Computed values

Compound & Space group & System & Method & Remark & Result \\
\hline
Ga$_2$AlSb$_3$ & I$\bar{4}$m2, #119 & p-type transport & HSE06 with spin–orbit coupling & - & maximum S²σ/τ at room temperature 4.6 ×10¹⁰ W/(m K² s); maximum S²σ/τ at 600 K 16 ×10¹⁰ W/(m K² s); maximum S²σ/τ at 900 K 32 ×10¹⁰ W/(m K² s) \\
Ag$_2$MgScF$_7$ & Imm2, #44 & p-type transport & r²SCAN with spin–orbit coupling & The holes are so heavy that they may hop rather than move in bands, which the calculation assumes & maximum S²σ/τ at room temperature 4.1 ×10¹⁰ W/(m K² s); maximum S²σ/τ at 600 K 3.0 ×10¹⁰ W/(m K² s); maximum S²σ/τ at 900 K 2.4 ×10¹⁰ W/(m K² s) \\
AgCuZnGeTe4 & I-4 & electrons & r²SCAN with spin–orbit coupling & The undoped crystal's own electrons and holes change the coefficient by 10 μV/K or more up to 10²⁰ per cm³ at 300 K, up to 10²⁰ at 600 K and up to 10²⁰ at 900 K, and the second set's often at heavier doping and lower temperature too. Those values hang on the overlap, and on giving electrons and holes the same relaxation time. r2SCAN can close a real gap. HSE06 gives these bands a gap of 0.19 eV & maximum S²σ/τ at room temperature 2.8 ×10¹⁰ W/(m K² s); maximum S²σ/τ at 600 K 11 ×10¹⁰ W/(m K² s); maximum S²σ/τ at 900 K 20 ×10¹⁰ W/(m K² s) \\
BaSrSn & Pnma & electrons & r²SCAN with spin–orbit coupling & The undoped crystal's own electrons and holes change the coefficient by 10 μV/K or more up to 10¹⁹ per cm³ at 600 K and up to 10²⁰ at 900 K, and the second set's often at heavier doping and lower temperature too. Those values hang on the gap, and on giving electrons and holes the same relaxation time. r2SCAN usually makes a gap too narrow. HSE06 gives these bands a gap of 0.33 eV & maximum S²σ/τ at room temperature 6.5 ×10¹⁰ W/(m K² s); maximum S²σ/τ at 600 K 19 ×10¹⁰ W/(m K² s); maximum S²σ/τ at 900 K 33 ×10¹⁰ W/(m K² s) \\
N$_2$H$_9$InP$_2$O$_8$ & Fdd2, #43 & p-type transport & r²SCAN with spin–orbit coupling & The holes are so heavy that they may hop rather than move in bands, which the calculation assumes & maximum S²σ/τ at room temperature 8.5 ×10¹⁰ W/(m K² s); maximum S²σ/τ at 600 K 8.7 ×10¹⁰ W/(m K² s); maximum S²σ/τ at 900 K 8.5 ×10¹⁰ W/(m K² s) \\
Mg$_3$SeS$_2$ & Cc, #9 & free carriers (electrons) & HSE06 with spin–orbit coupling & - & maximum S²σ/τ at room temperature 4.9 ×10¹⁰ W/(m K² s); maximum S²σ/τ at 600 K 17 ×10¹⁰ W/(m K² s); maximum S²σ/τ at 900 K 33 ×10¹⁰ W/(m K² s) \\
LaSiO3F & P-62c & electrons & r²SCAN with spin–orbit coupling & The electrons are so heavy that they may hop rather than move in bands, which the calculation assumes & maximum S²σ/τ at room temperature 1.8 ×10¹⁰ W/(m K² s); maximum S²σ/τ at 600 K 1.2 ×10¹⁰ W/(m K² s); maximum S²σ/τ at 900 K 0.90 ×10¹⁰ W/(m K² s) \\
BiInWO6 & P-31c & holes & r²SCAN with spin–orbit coupling & - & (PF/τ)_max (300 K, abs(S) ≥ 100 μV/K) 2.9 ×10¹⁰ W/(m K² s); (PF/τ)_max (600 K, abs(S) ≥ 100 μV/K) 9.3 ×10¹⁰ W/(m K² s) \\